rVV10 gives S<sub>2</sub>Sb (C2, #5) (lattice fixed to that of AsS<sub>2</sub>) a calculated band gap of 0.5 eV.

r²SCAN gives RbKSr₂Sb₂ (P4mm) a calculated band gap of 1.6 eV.

HSE06 predicts that CuLi<sub>5</sub>O<sub>2</sub>Te (P4/mmm, #123) has a calculated band gap of 2.3 eV.

AM05 gives AuMo (P2<sub>1</sub>/m, #11) a calculated band gap of 0.0 eV.